Computed values

crystal	space group	system	method	result
Mn2CoCuSb2	P-4m2	+3% biaxial strain in the (100) plane, other dimensions held	MACE-MPA-0 (machine-learned potential)	strain-induced change in total energy 17.95 meV/atom; mean biaxial stress (tension positive) 5.031 GPa
Sn2GaY2As	Amm2, #38	-1.6% uniaxial strain along [100]	MACE-MPA-0 (machine-learned potential)	strain-induced change in total energy 1.619 meV/atom; σ_uniaxial (tensile > 0) -1.376 GPa